formula	symmetry	case	method	result
TaW2	Fmmm	-	r2SCAN+rVV10	formation energy -0.07 eV/atom
DyP$_{2}$Pt$_{8}$(20$\bar{1}$)	C2/m	-	r²SCAN	work function 5.33 eV
AlSiS	R-3m	(0001) surface	r²SCAN	ionization potential 4.81 eV
SrScPt	P4/nmm	-	r²SCAN	density 6.69 g/cm³; energy above competing phases 4 meV/atom; cohesive energy 4.72 eV/atom; states at Fermi level 0.98 per eV per atom